When As₀.₁₃Te₀.₃₁Se₀.₅₆ glass is calculated with r²SCAN+rVV10 (remark: a learned potential made the glass), the constant-volume specific heat (harmonic approximation, 500 K) is 0.263 kJ/(kg K) and the constant-volume specific heat (harmonic approximation, 600 K) is 0.264 kJ/(kg K). We ran r2SCAN on non-crystalline Fe₀.₇₉Co₀.₀₆B₀.₀₈P₀.₀₇ (remark: a learned potential made the glass) and found that its constant-volume specific heat (harmonic approximation, 500 K) is 0.468 kJ/(kg K) and its constant-volume specific heat (harmonic approximation, 600 K) is 0.474 kJ/(kg K). We ran r2SCAN on amorphous Fe70P21Cr9 (remark: a learned potential made the glass) and found that its constant-volume specific heat (harmonic approximation, 500 K) is 0.477 kJ/(kg K) and its constant-volume specific heat (harmonic approximation, 600 K) is 0.482 kJ/(kg K). When amorphous Ni50W50 is calculated with r2SCAN (remark: a learned potential made the glass), the constant-volume specific heat (harmonic approximation, 100 K) is 0.130 kJ/(kg K), the constant-volume specific heat (harmonic approximation, 150 K) is 0.163 kJ/(kg K), the constant-volume specific heat (harmonic approximation, 200 K) is 0.180 kJ/(kg K), the constant-volume specific heat (harmonic approximation, 250 K) is 0.188 kJ/(kg K), the constant-volume specific heat (harmonic approximation, 300 K) is 0.193 kJ/(kg K) and the constant-volume specific heat (harmonic approximation, 400 K) is 0.198 kJ/(kg K). We ran r²SCAN+rVV10 on amorphous Al85Sc15 oxynitride with 50% N (remark: a learned potential made the glass) and found that its constant-volume specific heat (harmonic approximation, 500 K) is 0.961 kJ/(kg K) and its constant-volume specific heat (harmonic approximation, 600 K) is 1.01 kJ/(kg K). When Ga₀.₂₈Se₀.₇₂ glass is calculated with r²SCAN+rVV10 (remark: a learned potential made the glass), the constant-volume specific heat (harmonic approximation, 100 K) is 0.224 kJ/(kg K), the constant-volume specific heat (harmonic approximation, 150 K) is 0.269 kJ/(kg K), the constant-volume specific heat (harmonic approximation, 200 K) is 0.291 kJ/(kg K), the constant-volume specific heat (harmonic approximation, 250 K) is 0.303 kJ/(kg K), the constant-volume specific heat (harmonic approximation, 300 K) is 0.310 kJ/(kg K) and the constant-volume specific heat (harmonic approximation, 400 K) is 0.317 kJ/(kg K). When non-crystalline Fe₀.₆₂Cr₀.₂B₀.₁₈ is calculated with r2SCAN (remark: a learned potential made the glass), the constant-volume specific heat (harmonic approximation, 100 K) is 0.240 kJ/(kg K), the constant-volume specific heat (harmonic approximation, 150 K) is 0.341 kJ/(kg K), the constant-volume specific heat (harmonic approximation, 200 K) is 0.400 kJ/(kg K), the constant-volume specific heat (harmonic approximation, 250 K) is 0.437 kJ/(kg K), the constant-volume specific heat (harmonic approximation, 300 K) is 0.461 kJ/(kg K) and the constant-volume specific heat (harmonic approximation, 400 K) is 0.488 kJ/(kg K). We ran r²SCAN+rVV10 on silicon aluminum zirconium yttrium oxynitride glass (Al/(Si+Al+Zr+Y) = 0.13, Zr/(Si+Al+Zr+Y) = 0.09, Y/(Si+Al+Zr+Y) = 0.08, N/(N+O) = 0.38) (remark: a learned potential made the glass) and found that its constant-volume specific heat (harmonic approximation, 500 K) is 0.827 kJ/(kg K) and its constant-volume specific heat (harmonic approximation, 600 K) is 0.878 kJ/(kg K).